DFT results

| formula | symmetry | functional | m$_n$* parallel to the (001) plane [m0] | electron effective mass m$_e$* along the c direction [m0] |
|---|---|---|---|---|
| Cu3ScSe3 | R-3 | r²SCAN | 1.5 | 0.95 |